Calculated properties

crystal	space group	case	theory	remark	result
second transition state in the aqueous oxidation of the Si-As bond of SiH2(OH)-AsH2 (a cluster model of arsenic-doped silicon) by H2O2	-	3 further explicit waters, etchant at 1 mol/L, multistep oxidation; at this point: As-O forms, Si-As breaks, O-O breaks and 2 H transfers	ωB97M-V/SMD//B3LYP-D4	-	Wiberg bond index of the Si–As bond to the leaving group 0.65; IAO-derived charge of the silicon center 1.10 e; partial charge on the leaving arsenic from intrinsic atomic orbital analysis -0.26 e
the reaction Ta((CH3)3CN)(N(CH3)2)3(NH2)* → Ta((CH3)3CN)(N(CH3)2)2(NH2)* + N(CH3)2* on N-terminated ε-TaN(10-11)	-	-	rev-vdW-DF2	-	length of the breaking Ta-N bond in the transition state 2.90 Å; modulus of the imaginary harmonic frequency of the transition structure on a rigid slab 104 cm-1; net adsorbate charge at the transition state from Bader analysis -0.90 e; ZPE correction to the forward barrier 0.02 eV
GaF3(01-12) with one added GaF3 unit	-	reaction Ga* + F* + Hacac(g) → Ga(acac)* + HF(g) at the added Ga atom (originally bonded to 6 F), 2.01 nm² cell	r2SCAN+rVV10	not checked against measurements	energy of reaction for ligand uptake -0.90 eV
gas-phase dissociative ionization e⁻ + SiMe2(nBu) → SiMe(nBu)⁺ + CH3 + 2 e⁻	-	-	r2SCAN-D4//ωB97X-D3(BJ)	not checked against measurements	E_th (thermochemical, 0 K) 9.58 eV
methylated a-SiO₂ (SiOCH model) with 2.8 Si-CH₃ and 1.4 OH per nm²	-	reaction [CO2]H* + RuO4 → [CO2]ORuO2(OH)* at a full inhibitor layer of HCOOH (bound by HCOOH + OH* → CHO2* + H2O; 1.4 per nm²), less one molecule per cell,, surface cell area 1.45 nm², p = 10 Pa	transition-state theory on optB88-vdW//r2SCAN+rVV10	not checked against measurements; one patch of a glass that a learned potential made; the slab may have a lower form; with estimated vibrations	activation energy of the reaction from the adsorbed state, from the local Arrhenius slope at 250 °C 0.78 eV; log10 of the surface reaction rate constant relative to the adsorbed state, k in s⁻¹, T = 250 °C 4.4; log10(k_rev/s⁻¹) at 250 °C -3.9; log10 of the reaction probability per surface collision at 250 °C -5.8
pair of neutral Ge and Cs atoms in vacuum	-	lowest state found, impact parameter b = 0, vs. E_cm	scalar-relativistic r2SCAN	not checked against measurements	turning-point distance for a collision energy of 1 eV 2.282 Å; turning-point distance for a collision energy of 3 eV 2.077 Å; turning-point distance for a collision energy of 10 eV 1.793 Å; turning-point distance for a collision energy of 30 eV 1.505 Å; turning-point distance for a collision energy of 100 eV 1.180 Å; turning-point distance for a collision energy of 300 eV 0.912 Å
elementary step BH₃* + I* → BH₂* + HI* on Mo(110)	-	-	RPBE//rev-vdW-DF2	not checked against measurements	reaction energy E_rxn, non-interacting separate adsorbates 2.17 eV
(100)-oriented silicon (2×1 surface, 1 NH₂ + 1 H on each dimer, all NH₂ on one side of the dimer row)	-	etch step (*Si)2(*SiH)Si(NH2) + HCl(g) → (*Si)2(*SiH)SiCl + NH3(g) (HCl replacing NH2), lateral cell size: 1.18 nm²	r2SCAN+rVV10	-	length of the newly formed Si–Cl bond in the product 2.11 Å
CCHCCHCH(C)O adsorbed on Ru(10-15)	-	-	rev-vdW-DF2	-	shortest interfacial C–Ru bond, adsorbate C to surface Ru 2.00 Å; shortest interfacial O–Ru bond, adsorbate O to surface Ru 2.01 Å; maximum C–C bond distance in the adsorbate 1.53 Å; carbon–oxygen bond length in the adsorbate 1.47 Å
gas-phase reaction TiCl3(O2CH) → TiCl3 + O2CH	-	-	a collision-limit estimate on ωB97M(2)//PBE0-D3(BJ)	not checked against measurements	log10(k∞,max/s⁻¹) at 200 °C -24.3; log10(k∞,max/s⁻¹) at 300 °C -16.8; log10(k∞,max/s⁻¹) at 400 °C -11.5
HfO₂/InAs(001) stack (In-terminated substrate)	-	O atom (bonded to 3 Hf at 1.94 to 2.09 Å; 5.5 Å into the amorphous HfO2 from the interface) in a stack	HSE06 ΔSCF	atoms' shifts narrowly missed their lab check; one small model of the interface	O 1s binding energy shift relative to the average inside the amorphous HfO₂ -0.12 eV
Y2Ni3Si5	Ibam	r2SCAN structure, axes c < a < b	r2SCAN with spin–orbit coupling	-	areal ballistic conductance for transport normal to the (111) plane 0.333 ×10¹⁵ S/m²
4H-SiC	-	C self-interstitial neighboring an As dopant on a Si site (Cᵢ–As_{Si}), 4H polytype, charge 0, spin 1/2, on the hexagonal site of Si, about Cs symmetry, nucleus: C with 4 Si at 1.85 to 1.91 Å, 2.64 Å from the atom with the most spin, mean of 2 alike	DD-PBE0 on HSE06 geometries	-	A_iso(¹³C) 24.6 MHz; b(¹³C) (where A∥ = a + 2b) 2.78 MHz; ∫(ρ↑ − ρ↓) dV over the atom's Voronoi cell 0.026 electrons
gaseous TiCpCl2	-	name: dichloro(cyclopentadienyl)titanium	binary-encounter-Bethe (BEB) theory on Hartree-Fock orbitals with an ωB97M-V threshold	not checked against measurements; Hartree-Fock's electronic state may differ from DFT's	k_iz (Maxwellian, T_e = 2 eV) 7e-16 m³/s; k_iz (Maxwellian, T_e = 3 eV) 4.8e-15 m³/s; k_iz (Maxwellian, T_e = 5 eV) 2.8e-14 m³/s; k_iz (Maxwellian, T_e = 10 eV) 1.4e-13 m³/s
Hf₂Si₂O₅N₂ with an amorphous structure	-	reaction Hf-O + HF → Hf-F + H-O of one molecule with one Hf-O bond, lowest among the bonds of this kind examined	r2SCAN+rVV10	barely checked against measurements; a learned potential made the glass; probably about 0.2 eV too low, to judge by coupled cluster on molecules; the search is unsure in glasses with a metal; the molecule may have easier ways to react; the attacked bond doesn't fully break	E_TS (vs. free gas + empty glass) -0.79 eV
C:HfO₂ in the antipolar Pbca phase, 6.25 cation% C	-	fully relaxed Hf₃₀C₂O₆₄ supercell, one special quasi-random structure	LDA	not checked against measurements	minimum pseudocubic lattice parameter 4.964 Å; intermediate axis length of the pseudocubic unit cell 5.010 Å; longest pseudocubic lattice parameter 5.164 Å